Simulation summary

- Fe2Pd3 (space group Cmcm), ↑↑↓↓ spin order: PBEsol nearest-neighbor distance averaged over all atoms 2.628 Å
- B2Mn (space group P6/mmm), in the unit cell of NbB2: r²SCAN nearest-neighbor distance averaged over all atoms 2.008 Å, mean bond length between the Mn site and its 12 nearest neighbours 2.442 Å
- Ti2CoPt2CuAl2 (space group P-4m2), +1.5% shear strain between [001] and [100]: PBEsol (remark: not the ground state) nearest-neighbor distance averaged over all atoms 2.598 Å, minimum first-shell distance around Pt 2.602 Å, longest Pt bond length in the first coordination shell 2.648 Å
- Al2Cu3La (space group P6/mmm), in the unit cell of LaAg3Al2: r²SCAN nearest-neighbor distance averaged over all atoms 2.799 Å, mean bond length between the Cu site and its 8 nearest neighbours 2.783 Å
- CH4N2Se (space group Pmc2_1), shear strain of +5.4% between the [100] and [001] directions: HSE06+D3 nearest-neighbor distance averaged over all atoms 1.160 Å, minimum first-shell distance around H 1.011 Å, longest H bond length in the first coordination shell 1.018 Å
- Co2Ga2HfMg2Zr (space group P-4m2), in the unit cell of Mg2HfZrRh2Ga2: r²SCAN nearest-neighbor distance averaged over all atoms 2.796 Å, mean bond length between the Co site and its 14 nearest neighbours 2.994 Å
- CrTe2 (space group Pnnm), +1% equibiaxial strain in (001), other strain components zero: PBEsol (remark: not the ground state) nearest-neighbor distance averaged over all atoms 2.651 Å, minimum first-shell distance around Cr 2.651 Å, longest Cr bond length in the first coordination shell 2.651 Å
- C3Lu2N6 (space group C2/m), in the unit cell of Y2C3N6: HSE06 nearest-neighbor distance averaged over all atoms 1.422 Å, mean bond length between the Lu site and its 7 nearest neighbours 2.426 Å
- CoSn2 (space group I4/mcm), +3% uniaxial deformation along [100], cell otherwise fixed: r²SCAN nearest-neighbor distance averaged over all atoms 2.721 Å, minimum first-shell distance around Sn 2.723 Å, longest Sn bond length in the first coordination shell 3.472 Å
- C8H7SbTe2 (space group P2_1), -1.5% equibiaxial strain in (001), other strain components zero: r2SCAN+D3(BJ) nearest-neighbor distance averaged over all atoms 1.313 Å, minimum first-shell distance around Sb 1.781 Å, longest Sb bond length in the first coordination shell 1.781 Å
- HgSe (space group P6_3mc), in the unit cell of HgS: r²SCAN nearest-neighbor distance averaged over all atoms 2.571 Å, mean bond length between the Se site and its 4 nearest neighbours 2.572 Å
- AlLaRu (space group C2/m): r²SCAN (remark: doubtful: two programs disagree under PBEsol) nearest-neighbor distance averaged over all atoms 2.515 Å
- Co2LiSc4 (space group R-3m), in the unit cell of LiSc4Ir2: PBEsol nearest-neighbor distance averaged over all atoms 2.713 Å, mean bond length between the Co site and its 11 nearest neighbours 2.876 Å
- NaHg2GaS4 (space group I-42m), on the lattice of AgHg2GaS4: PBEsol nearest-neighbor distance averaged over all atoms 2.381 Å, mean bond length between the Na site and its 4 nearest neighbours 2.605 Å
- NbRuIrCu (space group Pmmm), +2.4% biaxial strain in the (001) plane, other dimensions held: r²SCAN nearest-neighbor distance averaged over all atoms 2.727 Å, minimum first-shell distance around Nb 2.727 Å, longest Nb bond length in the first coordination shell 2.836 Å
- AsSeSn (space group Pnna), in the unit cell of GeAsSe: r2SCAN+rVV10 nearest-neighbor distance averaged over all atoms 2.487 Å, mean bond length between the Sn site and its 4 nearest neighbours 2.554 Å
- C8H9N3O2Se2 (space group P-1), on the lattice of C8H9N3O2S2: r2SCAN+D3(BJ) nearest-neighbor distance averaged over all atoms 1.248 Å, average distance from the Se site to its first coordination shell 1.791 Å
- NbPV2 (space group Cmcm), -3% equibiaxial strain in (001), other strain components zero: r²SCAN nearest-neighbor distance averaged over all atoms 2.369 Å, minimum first-shell distance around V 2.325 Å, longest V bond length in the first coordination shell 2.931 Å
- Al2Ti2O7 (space group C2/c), +2.25% uniaxial strain along [001], other dimensions held: r²SCAN nearest-neighbor distance averaged over all atoms 1.793 Å, minimum first-shell distance around O 1.761 Å, longest O bond length in the first coordination shell 1.972 Å
- Hg3Ni6TaV2 (space group Cmmm), in the unit cell of TaV2Ni6Zn3: r²SCAN nearest-neighbor distance averaged over all atoms 2.462 Å, mean bond length between the Hg site and its 12 nearest neighbours 2.623 Å
- Cr3WB4 (space group Pc), +2.4% biaxial strain in the (001) plane, other dimensions held: r²SCAN nearest-neighbor distance averaged over all atoms 2.025 Å, minimum first-shell distance around W 2.255 Å, longest W bond length in the first coordination shell 2.341 Å
- CoNi3Pd (space group Imm2), +2.4% uniaxial deformation along [001], cell otherwise fixed: PBEsol nearest-neighbor distance averaged over all atoms 2.461 Å, minimum first-shell distance around Co 2.425 Å, longest Co bond length in the first coordination shell 2.857 Å
- Cd4SeSn3Te6 (space group C2/m), in the unit cell of Sn3Ge4SeTe6: r²SCAN nearest-neighbor distance averaged over all atoms 3.004 Å, mean bond length between the Cd site and its 6 nearest neighbours 3.053 Å
- rhombohedral Al4C3 (space group R-3m), shear strain of +3.6% between the [1-100] and [11-20] directions: HSE06 nearest-neighbor distance averaged over all atoms 1.953 Å, minimum first-shell distance around Al 1.913 Å, longest Al bond length in the first coordination shell 2.206 Å